{"compound": "PbTiO3", "space_group": "P4mm", "method": "LDA", "maximum longitudinal piezoelectric constant e_33 [C m⁻²]": 7.06, "maximum longitudinal piezoelectric coefficient d_33 [pC/N]": 84.9, "piezoelectric voltage coefficient g_33 along the direction of its maximum [mV m/N]": 127.9, "largest shear component of the piezoelectric tensor d_ij [pC/N]": 104.7, "piezoelectric d coefficient for hydrostatic loading [pC/N]": 56.2, "maximum electromechanical coupling coefficient k_t² [%]": 51.0}
{"compound": "Na3SBr", "space_group": "R3c, rhombohedral", "method": "GGA-PBEsol", "maximum longitudinal piezoelectric constant e_33 [C m⁻²]": 0.15, "maximum longitudinal piezoelectric coefficient d_33 [pC/N]": 12.8, "piezoelectric voltage coefficient g_33 along the direction of its maximum [mV m/N]": 155.7, "largest shear component of the piezoelectric tensor d_ij [pC/N]": 12.9, "piezoelectric d coefficient for hydrostatic loading [pC/N]": 3.9, "maximum electromechanical coupling coefficient k_t² [%]": 1.3}
{"compound": "WBa3O5Cl2", "space_group": "Imm2, orthorhombic", "method": "r²SCAN", "maximum longitudinal piezoelectric constant e_33 [C m⁻²]": 1.92, "maximum longitudinal piezoelectric coefficient d_33 [pC/N]": 38.2, "piezoelectric voltage coefficient g_33 along the direction of its maximum [mV m/N]": 216.1, "largest shear component of the piezoelectric tensor d_ij [pC/N]": 45.2, "piezoelectric d coefficient for hydrostatic loading [pC/N]": 32.7, "maximum electromechanical coupling coefficient k_t² [%]": 34.6}
{"compound": "BeCoNaH6", "space_group": "P3m1, trigonal", "method": "GGA-PBEsol", "maximum longitudinal piezoelectric constant e_33 [C m⁻²]": 0.54, "piezoelectric d coefficient for hydrostatic loading [pC/N]": 12.9, "maximum electromechanical coupling coefficient k_t² [%]": 6.7, "lowest eigenvalue of the piezoelectric strain tensor d_3jk (field along polar axis 3) [pC/N]": 2.8, "max. clamped-film piezoelectric constant e31,f [C m⁻²]": 0.66}
{"compound": "Na7Zn3Cl13", "space_group": "P63", "method": "r²SCAN", "maximum longitudinal piezoelectric constant e_33 [C m⁻²]": 0.31, "piezoelectric d coefficient for hydrostatic loading [pC/N]": 21.6, "maximum electromechanical coupling coefficient k_t² [%]": 9.7, "lowest eigenvalue of the piezoelectric strain tensor d_3jk (field along polar axis 3) [pC/N]": -11.4, "max. clamped-film piezoelectric constant e31,f [C m⁻²]": 0.47, "largest ratio of the squared effective piezoelectric coefficient e31,f to the absolute permittivity [GPa]": 3.3}
{"compound": "sodium trifluorostannate (NaSnF3)", "space_group": "R3c, rhombohedral", "method": "GGA-PBEsol", "maximum longitudinal piezoelectric constant e_33 [C m⁻²]": 1.05, "maximum longitudinal piezoelectric coefficient d_33 [pC/N]": 95.6, "piezoelectric voltage coefficient g_33 along the direction of its maximum [mV m/N]": 592.2, "largest shear component of the piezoelectric tensor d_ij [pC/N]": 176.7, "piezoelectric d coefficient for hydrostatic loading [pC/N]": 47.3, "maximum electromechanical coupling coefficient k_t² [%]": 44.1}
{"compound": "CsCdSbS3O12", "space_group": "P63, hexagonal", "method": "GGA-PBEsol", "maximum longitudinal piezoelectric constant e_33 [C m⁻²]": 0.45, "piezoelectric d coefficient for hydrostatic loading [pC/N]": 13.3, "maximum electromechanical coupling coefficient k_t² [%]": 8.6, "lowest eigenvalue of the piezoelectric strain tensor d_3jk (field along polar axis 3) [pC/N]": 1.5}
{"compound": "FeMgCaH6", "space_group": "F-43m, cubic", "method": "GGA-PBE", "maximum longitudinal piezoelectric constant e_33 [C m⁻²]": 1.25, "maximum longitudinal piezoelectric coefficient d_33 [pC/N]": 16.5, "piezoelectric voltage coefficient g_33 along the direction of its maximum [mV m/N]": 90.8, "largest shear component of the piezoelectric tensor d_ij [pC/N]": 28.6, "piezoelectric d coefficient for hydrostatic loading [pC/N]": 0.0, "maximum electromechanical coupling coefficient k_t² [%]": 8.1}
{"compound": "CaSr2ICl5", "space_group": "Pca21, orthorhombic", "method": "r2SCAN+rVV10", "maximum longitudinal piezoelectric constant e_33 [C m⁻²]": 1.02, "lowest eigenvalue of the piezoelectric strain tensor d_3jk (field along polar axis 3) [pC/N]": -3.6, "max. clamped-film piezoelectric constant e31,f [C m⁻²]": 0.42}
{"compound": "Nb3LiK4O10", "space_group": "Cm, monoclinic", "method": "r²SCAN", "maximum longitudinal piezoelectric constant e_33 [C m⁻²]": 3.95, "maximum electromechanical coupling coefficient k_t² [%]": 68.9, "maximum thickness-shear electromechanical coupling coefficient k² [%]": 87.6, "max. clamped-film piezoelectric constant e31,f [C m⁻²]": 6.26, "largest ratio of the squared effective piezoelectric coefficient e31,f to the absolute permittivity [GPa]": 58.9}
{"compound": "Mg3Li4Na3Cl13", "space_group": "P63, hexagonal", "method": "r²SCAN", "maximum longitudinal piezoelectric constant e_33 [C m⁻²]": 0.14, "maximum longitudinal piezoelectric coefficient d_33 [pC/N]": 9.3, "piezoelectric voltage coefficient g_33 along the direction of its maximum [mV m/N]": 190.1, "largest shear component of the piezoelectric tensor d_ij [pC/N]": 21.2, "piezoelectric d coefficient for hydrostatic loading [pC/N]": 4.5, "maximum electromechanical coupling coefficient k_t² [%]": 1.6}
{"compound": "AlNaSiO4", "space_group": "I-4, tetragonal", "method": "GGA-PBEsol", "maximum longitudinal piezoelectric constant e_33 [C m⁻²]": 0.40, "maximum longitudinal piezoelectric coefficient d_33 [pC/N]": 5.8, "piezoelectric voltage coefficient g_33 along the direction of its maximum [mV m/N]": 110.4, "largest shear component of the piezoelectric tensor d_ij [pC/N]": 15.7, "piezoelectric d coefficient for hydrostatic loading [pC/N]": 0.0, "maximum electromechanical coupling coefficient k_t² [%]": 3.1}
{"compound": "LaBi2SbO6", "space_group": "Cmc21", "method": "GGA-PBEsol", "maximum longitudinal piezoelectric constant e_33 [C m⁻²]": 0.63, "maximum longitudinal piezoelectric coefficient d_33 [pC/N]": 10.0, "piezoelectric voltage coefficient g_33 along the direction of its maximum [mV m/N]": 24.8, "largest shear component of the piezoelectric tensor d_ij [pC/N]": 24.7, "piezoelectric d coefficient for hydrostatic loading [pC/N]": 2.8, "maximum electromechanical coupling coefficient k_t² [%]": 0.7}
{"compound": "AgGaSiSe4", "space_group": "I-4", "method": "r²SCAN", "maximum longitudinal piezoelectric constant e_33 [C m⁻²]": 0.18, "maximum longitudinal piezoelectric coefficient d_33 [pC/N]": 3.8, "piezoelectric voltage coefficient g_33 along the direction of its maximum [mV m/N]": 46.1, "largest shear component of the piezoelectric tensor d_ij [pC/N]": 7.7, "piezoelectric d coefficient for hydrostatic loading [pC/N]": 0.0, "maximum electromechanical coupling coefficient k_t² [%]": 0.6}
{"compound": "Pb2Cs3F7", "space_group": "Pc, monoclinic", "method": "r²SCAN", "maximum longitudinal piezoelectric constant e_33 [C m⁻²]": 0.56, "maximum longitudinal piezoelectric coefficient d_33 [pC/N]": 32.2, "piezoelectric voltage coefficient g_33 along the direction of its maximum [mV m/N]": 240.3, "largest shear component of the piezoelectric tensor d_ij [pC/N]": 68.8, "piezoelectric d coefficient for hydrostatic loading [pC/N]": 3.8, "maximum electromechanical coupling coefficient k_t² [%]": 6.5}
{"compound": "Na7H2P3O12", "space_group": "Pmn21, orthorhombic", "method": "GGA-PBEsol", "maximum longitudinal piezoelectric constant e_33 [C m⁻²]": 1.08, "maximum longitudinal piezoelectric coefficient d_33 [pC/N]": 19.2, "piezoelectric voltage coefficient g_33 along the direction of its maximum [mV m/N]": 255.8, "largest shear component of the piezoelectric tensor d_ij [pC/N]": 26.4, "piezoelectric d coefficient for hydrostatic loading [pC/N]": 5.3, "maximum electromechanical coupling coefficient k_t² [%]": 22.9}
{"compound": "Na3Li4Zn3Cl13", "space_group": "P63", "method": "r²SCAN", "maximum longitudinal piezoelectric constant e_33 [C m⁻²]": 0.13, "maximum longitudinal piezoelectric coefficient d_33 [pC/N]": 7.5, "piezoelectric voltage coefficient g_33 along the direction of its maximum [mV m/N]": 145.8, "largest shear component of the piezoelectric tensor d_ij [pC/N]": 17.0, "piezoelectric d coefficient for hydrostatic loading [pC/N]": 4.1, "maximum electromechanical coupling coefficient k_t² [%]": 1.2}
{"compound": "RbTaOCl4", "space_group": "P4", "method": "GGA-PBEsol", "maximum longitudinal piezoelectric constant e_33 [C m⁻²]": 2.46, "maximum longitudinal piezoelectric coefficient d_33 [pC/N]": 33.4, "piezoelectric voltage coefficient g_33 along the direction of its maximum [mV m/N]": 190.5, "largest shear component of the piezoelectric tensor d_ij [pC/N]": 31.7, "piezoelectric d coefficient for hydrostatic loading [pC/N]": 17.7, "maximum electromechanical coupling coefficient k_t² [%]": 45.7}
{"compound": "potassium hexafluoroantimonate (KSbF6)", "space_group": "P312, trigonal", "method": "GGA-PBEsol", "maximum longitudinal piezoelectric constant e_33 [C m⁻²]": 0.03, "piezoelectric d coefficient for hydrostatic loading [pC/N]": 0.0, "maximum electromechanical coupling coefficient k_t² [%]": 0.3, "max. clamped-film piezoelectric constant e31,f [C m⁻²]": 0.19, "largest ratio of the squared effective piezoelectric coefficient e31,f to the absolute permittivity [GPa]": 1.0}
{"compound": "MgLi2Cl4", "space_group": "Pmn21, orthorhombic", "method": "GGA-PBEsol", "maximum longitudinal piezoelectric constant e_33 [C m⁻²]": 0.36, "maximum longitudinal piezoelectric coefficient d_33 [pC/N]": 30.0, "piezoelectric voltage coefficient g_33 along the direction of its maximum [mV m/N]": 551.3, "largest shear component of the piezoelectric tensor d_ij [pC/N]": 38.0, "piezoelectric d coefficient for hydrostatic loading [pC/N]": 5.7, "maximum electromechanical coupling coefficient k_t² [%]": 15.6}
{"compound": "Sm2Ti2O7", "space_group": "P21", "method": "r²SCAN", "maximum longitudinal piezoelectric constant e_33 [C m⁻²]": 1.89, "maximum longitudinal piezoelectric coefficient d_33 [pC/N]": 7.3, "piezoelectric voltage coefficient g_33 along the direction of its maximum [mV m/N]": 24.9, "largest shear component of the piezoelectric tensor d_ij [pC/N]": 7.3, "piezoelectric d coefficient for hydrostatic loading [pC/N]": 6.2, "maximum electromechanical coupling coefficient k_t² [%]": 4.2}
{"compound": "CuLaS2", "space_group": "P3m1, trigonal", "method": "GGA-PBEsol", "maximum longitudinal piezoelectric constant e_33 [C m⁻²]": 0.16, "maximum longitudinal piezoelectric coefficient d_33 [pC/N]": 4.2, "piezoelectric voltage coefficient g_33 along the direction of its maximum [mV m/N]": 29.9, "largest shear component of the piezoelectric tensor d_ij [pC/N]": 9.4, "piezoelectric d coefficient for hydrostatic loading [pC/N]": 0.4, "maximum electromechanical coupling coefficient k_t² [%]": 0.2}
{"compound": "α-trisodium phosphate", "space_group": "P-421c, tetragonal", "method": "r²SCAN", "maximum longitudinal piezoelectric constant e_33 [C m⁻²]": 0.33, "maximum longitudinal piezoelectric coefficient d_33 [pC/N]": 5.7, "piezoelectric voltage coefficient g_33 along the direction of its maximum [mV m/N]": 89.0, "largest shear component of the piezoelectric tensor d_ij [pC/N]": 20.0, "piezoelectric d coefficient for hydrostatic loading [pC/N]": 0.0, "maximum electromechanical coupling coefficient k_t² [%]": 1.9}
{"compound": "Ga3MgLa3Si2O14", "space_group": "P321, trigonal", "method": "GGA-PBEsol", "maximum longitudinal piezoelectric constant e_33 [C m⁻²]": 0.02, "maximum longitudinal piezoelectric coefficient d_33 [pC/N]": 0.2, "piezoelectric voltage coefficient g_33 along the direction of its maximum [mV m/N]": 0.9, "largest shear component of the piezoelectric tensor d_ij [pC/N]": 4.4, "piezoelectric d coefficient for hydrostatic loading [pC/N]": 0.0, "maximum electromechanical coupling coefficient k_t² [%]": 0.0}
{"compound": "Sr4Sb2O", "space_group": "I4mm, tetragonal", "method": "r²SCAN", "maximum longitudinal piezoelectric constant e_33 [C m⁻²]": 3.09}
{"compound": "ordered Zr0.5Ti0.5O2", "space_group": "Pc, monoclinic", "method": "r²SCAN", "maximum longitudinal piezoelectric constant e_33 [C m⁻²]": 0.70, "maximum longitudinal piezoelectric coefficient d_33 [pC/N]": 3.7, "piezoelectric voltage coefficient g_33 along the direction of its maximum [mV m/N]": 14.2, "largest shear component of the piezoelectric tensor d_ij [pC/N]": 10.7, "piezoelectric d coefficient for hydrostatic loading [pC/N]": 5.3, "maximum electromechanical coupling coefficient k_t² [%]": 0.6}
{"compound": "sodium thioarsenate (Na3AsS4)", "space_group": "Pmn21, orthorhombic", "method": "GGA-PBEsol", "maximum longitudinal piezoelectric constant e_33 [C m⁻²]": 0.34, "maximum longitudinal piezoelectric coefficient d_33 [pC/N]": 25.0, "piezoelectric voltage coefficient g_33 along the direction of its maximum [mV m/N]": 241.1, "largest shear component of the piezoelectric tensor d_ij [pC/N]": 40.2, "piezoelectric d coefficient for hydrostatic loading [pC/N]": 1.2, "maximum electromechanical coupling coefficient k_t² [%]": 3.7}
{"compound": "potassium trichlorostannate (KSnCl3)", "space_group": "R3c, rhombohedral", "method": "GGA-PBEsol", "maximum longitudinal piezoelectric constant e_33 [C m⁻²]": 1.25, "piezoelectric d coefficient for hydrostatic loading [pC/N]": 47.3, "maximum electromechanical coupling coefficient k_t² [%]": 37.7, "maximum thickness-shear electromechanical coupling coefficient k² [%]": 53.1, "max. clamped-film piezoelectric constant e31,f [C m⁻²]": 1.03, "largest ratio of the squared effective piezoelectric coefficient e31,f to the absolute permittivity [GPa]": 4.7}
{"compound": "Cu3HoCl6", "space_group": "R3, rhombohedral", "method": "r²SCAN", "maximum longitudinal piezoelectric constant e_33 [C m⁻²]": 0.21, "max. clamped-film piezoelectric constant e31,f [C m⁻²]": 0.34, "largest ratio of the squared effective piezoelectric coefficient e31,f to the absolute permittivity [GPa]": 1.8, "piezoelectric d coefficient for hydrostatic loading [pC/N]": 11.4, "lowest eigenvalue of the piezoelectric strain tensor d_3jk (field along polar axis 3) [pC/N]": 0.4}
{"compound": "La3AlS6", "space_group": "Pnn2", "method": "r²SCAN", "maximum longitudinal piezoelectric constant e_33 [C m⁻²]": 1.42, "maximum longitudinal piezoelectric coefficient d_33 [pC/N]": 35.5, "piezoelectric voltage coefficient g_33 along the direction of its maximum [mV m/N]": 151.0, "largest shear component of the piezoelectric tensor d_ij [pC/N]": 42.1, "piezoelectric d coefficient for hydrostatic loading [pC/N]": 25.9, "maximum electromechanical coupling coefficient k_t² [%]": 14.9}
{"compound": "NaSbF6", "space_group": "P312", "method": "GGA-PBEsol", "maximum longitudinal piezoelectric constant e_33 [C m⁻²]": 0.03, "maximum longitudinal piezoelectric coefficient d_33 [pC/N]": 6.2, "piezoelectric voltage coefficient g_33 along the direction of its maximum [mV m/N]": 164.8, "largest shear component of the piezoelectric tensor d_ij [pC/N]": 15.4, "piezoelectric d coefficient for hydrostatic loading [pC/N]": 0.0, "maximum electromechanical coupling coefficient k_t² [%]": 0.1}
{"compound": "Sr2Ge2TeO9", "space_group": "I222, orthorhombic", "method": "r²SCAN", "maximum longitudinal piezoelectric constant e_33 [C m⁻²]": 0.58, "maximum longitudinal piezoelectric coefficient d_33 [pC/N]": 5.8, "piezoelectric voltage coefficient g_33 along the direction of its maximum [mV m/N]": 57.7, "largest shear component of the piezoelectric tensor d_ij [pC/N]": 14.6, "piezoelectric d coefficient for hydrostatic loading [pC/N]": 0.0, "maximum electromechanical coupling coefficient k_t² [%]": 2.2}